First-principles data

bare Cu(111) surface, surface Cu atom (bonded to 9 Cu, and to Al of the adsorbate; level with the adsorbate-free surface's top heavy atom; Cu-Cu 2.47 to 2.57 Å, Cu-adsorbate Al 2.83 Å) beside the adsorbed product of the step AlMe3 → AlMe2* + Me*, surface coverage 1.14 nm⁻² by RPBE ΔSCF on r2SCAN+rVV10 geometries (remark: its lab check passed, but had no case like this; the product may have lower forms) => BE(Cu 2p3/2) relative to the Fermi edge with single-line experimental calibration 932.62 eV, binding energy offset of the copper 2p3/2 photoemission peak from the substrate's own peak -0.19 eV